DFT results

[DSH+SOC] tetragonal O2 Pb1 (I4/m), -4.5% [110] uniaxial strain, lateral dimensions fixed: computed Eg = 2.46 eV [experimental value: unstrained O2 Pb1 (β, P42/mnm): optical gap 1.7 eV]
[GFN1-xTB (tight binding)] cubic Al1 Ga3 N4 (P-43m), uniaxial [001] strain of +1.6%: elastic strain energy = 1.009 meV/atom, uniaxial stress σ (positive in tension) = 1.613 GPa
[DFT-PBEsol] tetragonal Al4 Bi1 P2 Sb1 (P-4m2) (remark: doubtful: the gap is so narrow that the bands may be inverted): reciprocal of the direction-averaged inverse hole effective mass = 0.187 m₀
[PET-OMat-S (machine-learned potential)] orthorhombic Co2 Si2 Ta1 (Fmmm): atomic volume = 12.8 Å³ per atom
[DFT-PBEsol] wurtzite-kesterite Cu2ZnSiS4, +0.75% isotropic strain within the (001) plane (remark: without LO-TO splitting): highest-frequency Γ mode without LO–TO splitting = 497 1/cm
[PET-OMat-S (machine-learned potential)] PbSi4C (Imm2) (remark: without LO-TO splitting): highest-frequency Γ mode without LO–TO splitting = 580 1/cm
[PET-MAD-S 1.6 (machine-learned potential)] KSnGaF6 (P312) (remark: without LO-TO splitting): highest-frequency Γ mode without LO–TO splitting = 509 1/cm
[DFT-r2SCAN] monoclinic Cd1 Mg5 O6 (P2/m) (remark: without LO-TO splitting): highest-frequency Γ mode without LO–TO splitting = 646 1/cm